Simulation summary

Calculations on the (010) surface plane of intermetallic Hf5ZrRu6 in Cmmm (20.5 Å thick film) with PBEsol yield a mean density of states in a window of roughly ±0.2 eV centred on E_F of 0.425 states/eV per atom.
With HSE12s, we obtain for intermetallic Cu2Al3 in P-3m1 a calculated bandgap energy of 0.00 eV.